According to r²SCAN, orthorhombic Cs2PbZnBr6 (Pmm2) has an E_f of -1.56 eV/atom.
At the GGA-PBE level, monoclinic ordered NiGe0.125Si0.875 (Pm) shows an E_f of -0.47 eV/atom.
According to r²SCAN+D3(BJ), Na2SiO3 (Cmc21) (remark: doubtful: it includes the strain energy of another functional's geometry) has an E_f of -2.55 eV/atom. Experiment gives Na2SiO3 (Cmc21) a formation enthalpy of -1520 kJ/mol (298 K).
According to GGA-PBE, HgCdTe2 (F-43m) has an E_f of -0.33 eV/atom.